First-principles data

We ran r2SCAN on an In(V) center in SrVSi2O7 (space group P21/m, #11) (substituted fraction x = 1/4) and found that its lattice constant a is 5.305 Å, its lattice constant b is 7.060 Å, its lattice constant c is 7.803 Å, its mean distance from the doped site to its nearest neighbour is 1.955 Å and its change in volume per atom is 0.844 %.
When HfTi3P2 (space group I4mm, #107) is calculated with PBEsol, the lowest optical phonon at the zone centre (negative if imaginary) is 135.0 cm⁻¹.
When HfZr2SnO8 (space group P-42m, #111) is calculated with MACE-MPA-0 (machine-learned potential), the bulk modulus is 220 GPa.
We ran HSE03 on NiAgAl2 (space group Fm-3m) and found that its density of states within about 0.4 eV of the Fermi level is 0.209 states/eV per atom and its energy of mixing from NiAl and AgAl in the Pm-3m structure is 39.42 meV/atom.